Calculated properties

MoF6 adsorbed on bare Ru(10-10) surface (0.92 nm² cell) was studied in transition-state theory on r2SCAN+rVV10 (remark: r2SCAN+rVV10's magnetism here may be an artefact), where its Arrhenius activation energy of molecular desorption (250 °C) equals 3.26 eV, its log10 of the prefactor of molecular desorption in s⁻¹ (250 °C) equals 17.6, its log10 of the rate constant of molecular desorption in s⁻¹ (150 °C) equals -21.3, its log10 of the rate constant of molecular desorption in s⁻¹ (250 °C) equals -13.8, its log10 of the rate constant of molecular desorption in s⁻¹ (350 °C) equals -8.8 and its log10 of the rate constant of molecular desorption in s⁻¹ (450 °C) equals -5.2. Within transition-state theory on ωB97M-V//r2SCAN+rVV10, tricarbonyl(trimethylenemethane)ruthenium adsorbed on a-HfO2 with 6.7 F/nm² (1.19 nm² cell, gas at 10 Pa) (remark: not checked against measurements; one patch of a glass that a learned potential made; the slab has a lower form) is found to have a log10 of the equilibrium fractional coverage by the intact molecule, ignoring reactions (250 °C) of -4.1. Si(NCO)4 adsorbed on methylated a-SiO2 (SiOCH model) with 2.8 Si-CH3 and 1.4 OH per nm² (1.45 nm² cell) was studied in HSE06-D3(BJ)//r2SCAN+rVV10 (remark: not checked against measurements; one patch of a glass that a learned potential made; the slab may have a lower form), where its molecular adsorption energy (negative if bound) equals -0.95 eV. The reaction Hf(NMe2)4 → Hf(NMe2)3* + NMe2* (Hf(NMe2)4 = tetrakis(dimethylamido)hafnium) at a full inhibitor layer of 1-hexene (bound by BuCHCH2 → C6H11* + ½ H2; 3.4 per nm²), less one molecule per cell, on bare W(110) surface (1.48 nm² cell) was studied in r2SCAN+rVV10, where its reacting Hf-N distance at the transition state equals 3.19 Å and its reacting N-W distance at the transition state equals 2.12 Å. Within transition-state theory on rev-vdW-DF2//r2SCAN+rVV10, the reaction [C11H19O2]* + Mo(CO)6 → [C11H19O2]Mo(CO)5* + CO at a full inhibitor layer of 2,2,6,6-tetramethyl-3,5-heptanedione (enol) (bound by Hthd → C11H19O2* + ½ H2; 1.7 per nm²), less one molecule per cell, on bare (100) face of TiN (1.78 nm² cell, gas at 10 Pa) (remark: not checked against measurements; a lower path may exist; from a constrained structure, not a true saddle; its electronic state is in doubt; with estimated vibrations) is found to have a Arrhenius activation energy of the reaction from the adsorbed state (250 °C) of 3.87 eV, a log10 of the rate constant of the reaction from the adsorbed state in s⁻¹ (250 °C) of -24.2 and a log10 of the reaction probability per collision (250 °C) of -32.8.